r²SCAN predicts that Ba2Pd2Sn (Immm) has a formation energy per atom of -0.71 eV atom⁻¹.